Simulation summary

Pm-3m NdZn(110) on P63mc ZnO(11-20) was studied in r2SCAN+rVV10 (remark: this method failed a lab check: work of separation), where its work of separation per unit area equals 2.36 J/m^2.
Co3Ir2 (C2/m) was studied in r²SCAN, where its max. atomic moment equals 2.09 μB, its magnetisation μ0M equals 1.31 T, its spin polarization ratio at the Fermi energy (absolute value) equals 49 % and its energetic preference for ferromagnetism over the lowest-lying alternative ordering equals 27 meV per magnetic atom.
P63mc AlN(10-10) on P213 RuGe(100) was studied in r2SCAN+rVV10, where its work of separation per unit area equals 2.11 J/m^2, its minimum interfacial distance equals 2.11 Å and its interfacial dipole equals -0.554 eV.
Pb2(SO4)F2 (C2/c) was studied in r2SCAN+rVV10, where its bulk modulus equals 77 GPa.
the TiN(001)–Ti-ended Ti2AlC(0001) interface was studied in r2SCAN+rVV10, where its interface separation energy equals 2.94 J/m^2, its effective work of adhesion min(W_sep, 2γ_metal) equals 2.94 J/m^2, its θc equals 49.7 deg and its film–substrate separation equals 2.11 Å.
Within r2SCAN+rVV10, an I41/amd Sn(101)/I4/mmm Y2BiO2(101) junction is found to have a work of separation per unit area of 0.850 J/m^2, a minimum interfacial distance of 2.20 Å and a junction contact potential of 1.99 eV.
Ia-3 Lu2O3(100) on R-3c Ga2O3(01-12) was studied in r2SCAN+rVV10 with HSE06 band edges, where its valence band discontinuity ΔEv (positive if higher in Lu2O3) equals 1.35 eV and its conduction band discontinuity ΔEc (positive if higher in Lu2O3) equals 2.44 eV.
an I41/a SrWO4(101)/I-42d CuInS2(101) junction was studied in r2SCAN+rVV10, where its work of separation per unit area equals 0.806 J/m^2, its minimum interfacial distance equals 2.19 Å and its interfacial dipole equals -2.13 eV.